| crystal | symmetry | case | theory | remark | static relative permittivity |
|---|---|---|---|---|---|
| cubic LaPdSb | F-43m | - | GGA-PBEsol | doubtful | 21 |
| Na2CdGeSe4 | I-42m | - | r²SCAN | - | 16 |
| triclinic Ti3CO8 | P1 | - | GGA-PBEsol | - | 6 |
| monoclinic Cs2Rb2Li2BiSb | Pm | - | r²SCAN | doubtful | 11 |
| hexagonal K2HfH6 | P-62m | +1.5% (0001) biaxial strain | r²SCAN | - | 7 |
| Zn2SnSiO6 | R3 | +2.4% biaxial strain in the (11-20) plane | r²SCAN | - | 19 |
| rhombohedral Ca2CdWO6 | R3 | - | r²SCAN | - | 17 |
| tetragonal RbCaH2F | P4/mmm | [100] axis strained uniaxially by +0.8% | GGA-PBEsol | - | 13 |
| cubic Ba6ZrSe8 | Fm-3m | - | GGA-PBEsol | - | 14 |
| SrSnF6 | P312 | +5.4% shear strain between [11-20] and [1-100] | r²SCAN | - | 6 |
| rhombohedral RbLi2BiBr6 | R-3 | - | GGA-PBEsol | - | 9 |
| rhombohedral Na2LaO6I | R-3 | +1% (11-20) biaxial strain | GGA-PBEsol | - | 19 |